| compound | system | theory | remark | result |
|---|---|---|---|---|
| amorphous SiO2 with 4.1 OH per nm², carrying the product of O-H* + RuCp2 → O-Ru(C5H5)* + CpH | reaction Ru(C5H5)* + H2 → RuH* + CpH, slab cell with a surface area of 1.45 nm² | rev-vdW-DF2//r2SCAN+rVV10 | not checked against measurements; a lower path may exist; a structure isn't fully relaxed; one patch of a glass that a learned potential made; the precursor's own reaction is doubtful; the slab has a lower form | activation barrier relative to the adsorbed state 1.29 eV; apparent activation energy relative to the separated reactants 0.97 eV |
| Si(100)-(2×1), with one H on each dimer atom | etch step H2O2(g) → H2O (near the surface, with no covalent bond to it) + O (on the site's own Si and its neighbour Si), with the surface's Si-Si (the named bond) parted (the first reaction of H2O2 near the Si-Si dimer bond of (*Ge)(*Si)(*SiH)SiH; Ge in place of one of the site's Si neighbours), 1.18 nm² cell | HSE06-D3(BJ)//r2SCAN+rVV10 with a CCSD(T) cluster correction | r2SCAN+rVV10 missed its lab check on barriers; another bond may react more easily | E_a from the adsorbed state 1.11 eV; E_TS relative to the separated reactants 0.90 eV; reverse activation barrier, E_a,rev 6.43 eV; overall activation barrier (maximum energy increase from any state to a subsequent one) 1.11 eV |
| amorphous HfO2 surface with an OH density of 6.7 nm⁻² | reaction Ru(tmm)(CO)3 → Ru(tmm)(CO)2* + CO (Ru(tmm)(CO)3 = tricarbonyl(trimethylenemethane)ruthenium), slab cell with a surface area of 1.19 nm² | HSE06-D3(BJ)//r2SCAN+rVV10 | r2SCAN+rVV10 missed its lab check on barriers; one patch of a glass that a learned potential made | activation barrier relative to the adsorbed state 1.78 eV; apparent activation energy relative to the separated reactants 0.71 eV |
| bare Si0.5Ge0.5(100), with buckled dimers (p(2×2)) | reaction GeCl4 → GeCl3* + Cl*, 1.22 nm² cell | optB88-vdW//r2SCAN+rVV10 | r2SCAN+rVV10 missed its lab check on barriers; a lower path may exist; one random arrangement of the alloy | activation barrier relative to the adsorbed state 0.20 eV; apparent activation energy relative to the separated reactants -0.38 eV |
| β-Si3N4(0001) with 6.0 NH2 and 6.0 NH per nm² | etch step (*N)SnF3 + HF(g) + H2O(g) → *NH + H2O(g) + SnF4(g) (HF breaking the last Sn-N back bond, with H2O as the proton's relay; once the site has reacted with 2 HF; Sn in place of the reacting Si atom; the site also has a dative bond to *NH; the site also has a dative bond to *NH2), 1.50 nm² cell | r2SCAN+rVV10 | this method missed its lab check on barriers; a higher saddle may lie on the way; the saddle covers only part of the step | E_a (from the adsorbed state) 1.26 eV; E_TS (relative to separated reactants) -0.05 eV; backward barrier from the surface-bound products 1.72 eV; overall activation energy (maximum energy rise from any state to any later state, desorption included) 3.21 eV |